SevenNet-0 (machine-learned potential) gives BaSrSe2O8 (P-3m1, trigonal) a bulk elastic modulus of 43 GPa.
LDA predicts that Sn2TiSe3Te3 (Cm, monoclinic) has an average DOS within approximately ±0.2 eV of the Fermi level of 0.369 states/eV per atom.